DFT results

Q: What does ωB97X-D3(BJ) give for gaseous ZrCl4(NH3) (name: amminetetrachlorozirconium)?
A: The largest ∠Cl–Zr–N is 180 °.